At the r²SCAN level, FeCoMn (space group Pnma, No. 62) shows a Debye characteristic temperature from elastic data of 678.4 K.
According to GGA-PBEsol, sodium aluminum double tungstate (space group P3̄m1, No. 164) has a Debye characteristic temperature from elastic data of 310.6 K.
At the GGA-PBEsol level, Sr₂CoAl (space group R3m, No. 160) (at the lattice parameters of Sr₂PdAl) shows a Debye characteristic temperature from elastic data of 155.9 K.
At the GGA-PBEsol level, WPt₂Al₄ (space group R3̄m, No. 166) shows a Debye characteristic temperature from elastic data of 353.8 K.
According to GGA-PBEsol, V₃C (space group Pnma, No. 62) has a Debye characteristic temperature from elastic data of 567.9 K.
According to GGA-PBEsol, MgPb₃Se₂Te₂ (space group Cmm2, No. 35) has a Debye characteristic temperature from elastic data of 180.2 K.
At the HSE12+SOC level, LiMg₂AlSe₄ (space group I4̄, No. 82) shows a Debye characteristic temperature from elastic data of 273.8 K.
At the GGA-PBEsol level, BeCd₃Se₂Te₂ (space group Pmm2, No. 25) shows a Debye characteristic temperature from elastic data of 196.4 K.
At the r²SCAN level, Mo₂NbW₅ (space group Cmmm, No. 65) shows a Debye characteristic temperature from elastic data of 392.5 K.
At the HSE06 level, thallium(I) hexafluoroantimonate (space group R3̄m, No. 166) (initial space group C2/m) shows a Debye characteristic temperature from elastic data of 131.7 K.
According to r²SCAN, SrAuIn (space group Pnma, No. 62) has a Debye characteristic temperature from elastic data of 176.1 K.
At the GGA-PBEsol level, Pd₂CuGa (space group P4/mmm, No. 123) shows a Debye characteristic temperature from elastic data of 359.7 K.
According to SevenNet-0+D3(BJ) (machine-learned potential), potassium tantalum oxide (space group Cmmm, No. 65) has a Debye characteristic temperature from elastic data of 429.0 K. Experiment gives KTaO3 (cubic perovskite, Pm-3m) a Debye temperature of 594 K (from elastic constants, low-temperature limit).
At the r²SCAN level, Hf2O3 (space group C2/m) shows a Debye characteristic temperature from elastic data of 354.2 K.
At the MACE-MPA-0 (machine-learned potential) level, SrMnPtAs₂ (space group F222, No. 22) shows a Debye characteristic temperature from elastic data of 202.5 K.
At the r²SCAN level, PtPd₂Tl (space group P4/mmm, No. 123) shows a Debye characteristic temperature from elastic data of 211.9 K.
At the r²SCAN level, Hf₂ReRh (space group P4/mmm, No. 123) (at the lattice parameters of Hf₂MnRh) shows a Debye characteristic temperature from elastic data of 339.8 K.
At the r²SCAN level, La₄AlSbSe₂ (space group P2/m, No. 10) shows a Debye characteristic temperature from elastic data of 238.4 K.
According to HSE06, WFeIr₂ (space group P4/mmm, No. 123) has a Debye characteristic temperature from elastic data of 486.7 K.
According to GGA-PBEsol, Hf₂CrMn (space group Fm3̄m, No. 225) has a Debye characteristic temperature from elastic data of 303.1 K.
At the GGA-PBEsol level, TaSn₂ (space group Fddd, No. 70) shows a Debye characteristic temperature from elastic data of 275.1 K.
According to GGA-PBEsol, Lu₂C (space group R3̄m, No. 166) (at the lattice parameters of Y₂C) has a Debye characteristic temperature from elastic data of 215.5 K.
According to r²SCAN, MnIrCoGe (space group F4̄3m, No. 216) has a Debye characteristic temperature from elastic data of 364.0 K.
At the r²SCAN level, AgCu₂Al (space group P4/mmm, No. 123) shows a Debye characteristic temperature from elastic data of 305.7 K.